Li$_{4}$H$_{3}$I (space group Pm$\bar{3}$m, cubic) was studied in PET-OMAD-S (machine-learned potential) (remark: doubtful: the cell and its end members may not have kept one structure), where its energy of mixing from LiH and LiI in the Fm-3m structure equals 332.9 meV/atom.